Within r²SCAN, Sn4PtIrSr2 (Amm2, orthorhombic) is found to have a states at the Fermi level of 0.36 per eV per atom.
RhCrPtO6 (P-31c, trigonal) was studied in r²SCAN, where its states at the Fermi level equals 0.53 per eV per atom.
Within r²SCAN, SnLaCa2N (P4/mmm, tetragonal) is found to have a states at the Fermi level of 0.025 per eV per atom.
SrMg3Au3 (P63/m) was studied in r²SCAN, where its states at the Fermi level equals 0.28 per eV per atom.
HgSb2 (Cmcm, orthorhombic) was studied in r²SCAN+rVV10, where its states at the Fermi level equals 0.36 per eV per atom.
PtAu3Sn6 (P21/c) was studied in r²SCAN, where its states at the Fermi level equals 0.34 per eV per atom.
Within r²SCAN, Ga2Zn3Y (Immm, orthorhombic) is found to have a states at the Fermi level of 0.22 per eV per atom.
Within r²SCAN, MnLaSi2 (Cmcm, orthorhombic) is found to have a states at the Fermi level of 0.38 per eV per atom.
Al2AuNi3Hf2 (P3m1, trigonal) was studied in r²SCAN, where its states at the Fermi level equals 0.23 per eV per atom.
Within r²SCAN, Sr2MnRh3Ge4 (P-4m2) is found to have a states at the Fermi level of 0.66 per eV per atom.
SnNbSe2 (P63/mmc) was studied in r²SCAN, where its states at the Fermi level equals 0.30 per eV per atom.
Within r²SCAN, Pt3PdMg (P21/m, monoclinic) is found to have a states at the Fermi level of 0.83 per eV per atom.
Within r²SCAN, CaMg4 (I4/m) is found to have a states at the Fermi level of 0.43 per eV per atom.
AgSr5Ba (P21/m, monoclinic) was studied in r²SCAN, where its states at the Fermi level equals 0.90 per eV per atom.
ScCuGeTe3 (Cmcm, orthorhombic) was studied in r²SCAN+rVV10, where its states at the Fermi level equals 0.12 per eV per atom.
Within r²SCAN, IrNiV6 (Pm-3, cubic) is found to have a states at the Fermi level of 0.94 per eV per atom.
Al2Pd9Mn (P4/mmm, tetragonal) was studied in r²SCAN, where its states at the Fermi level equals 0.78 per eV per atom.
Within r²SCAN, AuPd3P8 (R-3, rhombohedral) is found to have a states at the Fermi level of 0.43 per eV per atom.
Within r²SCAN, FeZr3 (Immm, orthorhombic) is found to have a states at the Fermi level of 0.85 per eV per atom.
NbTi3Sb (P-1, triclinic) was studied in r²SCAN, where its states at the Fermi level equals 0.70 per eV per atom.
Within r²SCAN, AuAg4 (C2/m, monoclinic) is found to have a states at the Fermi level of 0.25 per eV per atom.
Within r²SCAN, TiScSe3 (C2/m, monoclinic) is found to have a states at the Fermi level of 0.17 per eV per atom.
Rh2B (Fdd2) was studied in r²SCAN, where its states at the Fermi level equals 0.83 per eV per atom.
Ti6IrBi2 (P-62m) was studied in r²SCAN, where its states at the Fermi level equals 0.41 per eV per atom.